DFT results

At the r²SCAN+rVV10 level, SiMe4 adsorbed on hydroxylated β-Ga2O3(010), with 5.8 terminal OH and 5.8 bridging OH per nm² (molecularly adsorbed at 0.73 per nm²) (remark: not checked against measurements) shows an adsorption energy (negative if bound) of -0.52 eV.
According to RPBE//rev-vdW-DF2, CO2 on Ir(100) (remark: the same calculation in rev-vdW-DF2 missed its lab check) has an adsorption energy E_ads (negative = bound) of 0.64 eV and an E_form (ref. H2O(g), CH4(g), H2(g)) of 2.65 eV.
According to ωB97M-V//r²SCAN+rVV10, EtSH adsorbed on bare Ge(111), with adatoms and rest atoms (2×2) (molecularly adsorbed at 0.60 per nm²) (remark: the same calculation in r2SCAN+rVV10 missed its lab check; a bond of the surface opens) has an adsorption energy (negative if bound) of -0.72 eV.
According to rev-vdW-DF2//r²SCAN+rVV10, HfCp2Cl2 adsorbed on hydroxylated monoclinic ZrO2(-111), with 4.5 bridging OH per nm² (molecularly adsorbed at 0.75 per nm²) (remark: not checked against measurements; partly dissociated, with a bond stretched by over 18%; at best metastable, as a reacted form is lower in r2SCAN+rVV10; a bond of the surface opens) has an adsorption energy (negative if bound) of -1.33 eV.
According to r²SCAN+rVV10//rev-vdW-DF2, HCN* on Si-terminated NbSi2(10-12) precovered with 3.9 Si*/nm² (1.53 nm² of surface per periodic cell) (remark: the same calculation in rev-vdW-DF2 missed its lab check on clean surfaces; the search may have missed a lower arrangement of the layer) has an adsorption energy E_ads (negative = bound) of -1.69 eV.
According to HSE06-D3//r²SCAN+rVV10, SiMe3(NHSiMe3) adsorbed on amorphous HfO2 with 6.7 F per nm² (molecularly adsorbed at 0.84 per nm²) (remark: not checked against measurements; one small patch, and a learned potential made the glass; the surface is metastable, as it has a lower form) has an adsorption energy (negative if bound) of -1.66 eV.
According to rev-vdW-DF2, Ru(tmm)(CO)3 adsorbed on Al-terminated RuAl(100) precovered with 6.2 CH3 per nm² (1.61 nm² cell, tmm: trimethylenemethane) (remark: this method missed its lab check on clean surfaces) has an adsorption energy E_ads (negative = bound) of -0.62 eV and an adsorption energy penalty vs. the clean surface (positive = weaker binding) of 0.91 eV.
At the r²SCAN+rVV10//rev-vdW-DF2 level, NH3 on (CH3)3CN-precovered Mo(321) (3.0 (CH3)3CN/nm²) (1.67 nm² of surface per periodic cell) (remark: the same calculation in rev-vdW-DF2 missed its lab check on clean surfaces; the layer rearranges into a lower form than its reference; the search may have missed a lower arrangement of the layer) shows an adsorption energy E_ads (negative = bound) of -1.09 eV.
At the r²SCAN+rVV10 level, aniline adsorbed on AlN(0001), with OH on three in four of the top Al atoms and H2O on the rest (molecularly adsorbed at 1.00 per nm²) (remark: not checked against measurements; the slab has an unscreened polarization field; the surface is metastable, as it has a lower form) shows an adsorption energy (negative if bound) of -0.71 eV.
At the r²SCAN+rVV10//rev-vdW-DF2 level, CH3CH2I on PF3-precovered Rh(111) (3.0 PF3/nm²) (1.01 nm² of surface per periodic cell) (remark: the same calculation in rev-vdW-DF2 missed its lab check on clean surfaces; the slab's lower magnetic state isn't used) shows an adsorption energy E_ads (negative = bound) of -1.65 eV and an adsorption energy penalty vs. the clean surface (positive = weaker binding) of -0.09 eV.
According to RPBE-D3//r²SCAN+rVV10, BCl3/H:4H-SiC(000-1), with each top-layer C bonded to a single H (molecularly adsorbed at 1.02 per nm²) (remark: not checked against measurements) has an adsorption energy (negative if bound) of -0.36 eV.
According to rev-vdW-DF2//r²SCAN+rVV10, GaMe3 adsorbed on β-Si3N4(10-10) with 4.5 NH2 and 4.5 NH per nm² (molecularly adsorbed at 0.76 per nm²) (remark: not checked against measurements) has an adsorption energy (negative if bound) of -1.05 eV.
At the HSE06-D3//r²SCAN+rVV10 level, CO on fluorinated hexagonal-phase La2O3(0001) with F at a surface density of 15.0 nm⁻² (molecularly adsorbed at 0.83 per nm²) (remark: not checked against measurements; one of several forms of this termination; the surface is metastable, as it has a lower form) shows an adsorption energy (negative if bound) of -0.34 eV.
At the r²SCAN+rVV10 level, CO/a-Ta2O5 with 4.7 surface OH groups per nm² (molecularly adsorbed at 0.79 per nm²) (remark: not checked against measurements; one small patch, and a learned potential made the glass; the surface is metastable, as it has a lower form) shows an adsorption energy (negative if bound) of -0.40 eV.
At the r²SCAN+rVV10 level, Mo(CO)6 adsorbed on a free monolayer of WS2 (coverage 0.72 per nm², intact) (remark: not checked against measurements) shows an adsorption energy (negative if bound) of -0.37 eV.
At the HSE06-D3//r²SCAN+rVV10 level, MoCl5/fluorinated rutile-TiO2(110) (F_t 5.2 nm⁻², F_br 5.2 nm⁻²) (molecularly adsorbed at 0.87 per nm²) (remark: not checked against measurements; the program warned about an electronic state; the gap nearly closes, so it's sensitive to the cell and method; depends on the slab's thickness; the surface is metastable, as it has a lower form) shows an adsorption energy (negative if bound) of -0.61 eV.
At the r²SCAN+rVV10//rev-vdW-DF2 level, SiH3CH3 adsorbate on Mo5Si3(110), Si-terminated (remark: the same calculation in rev-vdW-DF2 missed its lab check; some starts fell apart, so it may be short-lived) shows an adsorption energy E_ads (negative = bound) of -1.38 eV and an E_form (ref. CH4(g), SiH4(g), H2(g)) of -1.12 eV.
According to RPBE//rev-vdW-DF2, AlCpCl2 adsorbed on Al/Cu-terminated η2-CuAl(001) (axes b < c < a) (remark: the same calculation in rev-vdW-DF2 missed its lab check) has an adsorption energy E_ads (negative = bound) of -0.97 eV and a formation energy referenced to solid Al and gas-phase CH4, HCl and H2 of 3.46 eV.
At the ωB97M-V//r²SCAN+rVV10 level, MeOH adsorbed on Si(100)-(2×1), with one Br on each dimer atom (molecularly adsorbed at 0.85 per nm²) (remark: not checked against measurements) shows an adsorption energy (negative if bound) of -0.26 eV.
At the r²SCAN+rVV10//rev-vdW-DF2 level, Cu(Me-amd) adsorbed on Al-terminated θ-CuAl2(001) precovered with 15.7 Al per nm² (1.46 nm² cell, Me-amd: N,N'-dimethylacetamidinate) (remark: the same calculation in rev-vdW-DF2 missed its lab check on clean surfaces; the surface itself rearranges; an adsorbed state may be short-lived) shows an adsorption energy E_ads (negative = bound) of -5.43 eV.
According to vdW-DF2, C2H6 adsorbed on bare Cu(100) (coverage 0.99 per nm², intact) (remark: the same calculation in r2SCAN+rVV10 missed its lab check) has an adsorption energy (negative if bound) of -0.20 eV.
At the rev-vdW-DF2 level, TaBr5 adsorbed on I-precovered (6.5 nm⁻²) Si-terminated TaSi2(10-12) (1.53 nm² of surface per periodic cell) (remark: this method missed its lab check on clean surfaces; the surface itself rearranges; an adsorbed state may be short-lived; the search may have missed a lower arrangement of the layer) shows an adsorption energy E_ads (negative = bound) of -0.61 eV.
At the rev-vdW-DF2//r²SCAN+rVV10 level, Ti(OiPr)4 adsorbed on Si0.5Ge0.5(100), with OH on each dimer's Si and H on its Ge, on alternate sides of the row (coverage 0.41 per nm², intact) (remark: not checked against measurements; one random arrangement of the alloy) shows an adsorption energy (negative if bound) of -1.19 eV.
According to rev-vdW-DF2//r²SCAN+rVV10, Zn(CH2CH3)2 on a clean GaP(110) slab (molecularly adsorbed at 0.80 per nm²) (remark: the same calculation in r2SCAN+rVV10 missed its lab check; at best metastable, as a reacted form is lower in r2SCAN+rVV10) has an adsorption energy (negative if bound) of -0.78 eV.
According to HSE06-D3//r²SCAN+rVV10, ZnEt2 adsorbed on bare rutile GeO2(110) (molecularly adsorbed at 0.93 per nm²) (remark: not checked against measurements; depends on the slab's thickness; at best metastable, as a reacted form is lower in r2SCAN+rVV10) has an adsorption energy (negative if bound) of -1.13 eV.
At the r²SCAN+rVV10 level, CoCp(CO)2 adsorbed on bare GaAs(110) (molecularly adsorbed at 0.74 per nm²) (remark: this method missed its lab check) shows an adsorption energy (negative if bound) of -0.78 eV.
According to optB88-vdW//rev-vdW-DF2, Cl adatom on Al/Rh-terminated RhAl(110) pre-dosed with Al(CH3) at 6.9 nm⁻² (1.01 nm² of surface per periodic cell) (remark: the same calculation in rev-vdW-DF2 missed its lab check on clean surfaces; the layer rearranges into a higher form than its reference, and a lower one may exist) has an adsorption energy E_ads (negative = bound) of -2.82 eV and an adsorption energy penalty vs. the clean surface (positive = weaker binding) of 0.68 eV.
At the optB88-vdW//rev-vdW-DF2 level, MoOCl adsorbed on O-precovered (11.8 nm⁻²) Si-terminated Mo3Si(110) (1.35 nm² of surface per periodic cell) (remark: the same calculation in rev-vdW-DF2 missed its lab check on clean surfaces; the surface itself rearranges; the layer rearranges into a higher form than its reference, and a lower one may exist; the layer has a lower arrangement that the search missed) shows an adsorption energy E_ads (negative = bound) of -4.82 eV and an adsorption energy penalty vs. the clean surface (positive = weaker binding) of 0.27 eV.
At the r²SCAN+rVV10//rev-vdW-DF2 level, Ru(Me-amd)2(CO)2 adsorbed on Ru(0001) precovered with 7.5 O per nm² (1.59 nm² cell, Me-amd: N,N'-dimethylacetamidinate) (remark: the same calculation in rev-vdW-DF2 missed its lab check on clean surfaces) shows an adsorption energy E_ads (negative = bound) of -4.30 eV and an adsorption energy penalty vs. the clean surface (positive = weaker binding) of 1.22 eV.
According to RPBE//rev-vdW-DF2, IrF6 adsorbed on (110)-oriented, Al/Ir-terminated IrAl after predeposition of 3.9 Al atoms per nm² (1.02 nm² of surface per periodic cell) (remark: the same calculation in rev-vdW-DF2 missed its lab check on clean surfaces; an adsorbed state may be short-lived; it may split as it lands) has an adsorption energy E_ads (negative = bound) of -6.75 eV.
At the vdW-DF2 level, HBr adsorbed on TiN(111) terminated by a complete F layer on the sites of the next N layer (molecularly adsorbed at 1.08 per nm²) (remark: not checked against measurements; an idealized termination) shows an adsorption energy (negative if bound) of -0.16 eV.
At the RPBE//rev-vdW-DF2 level, Co(tmeda)Cl2 adsorbed on Si-terminated CoSi2(111) precovered with 6.1 I per nm² (1.49 nm² cell, tmeda: tetramethylethylenediamine) (remark: the same calculation in rev-vdW-DF2 missed its lab check on clean surfaces; an adsorbed state may be short-lived) shows an adsorption energy E_ads (negative = bound) of 0.95 eV.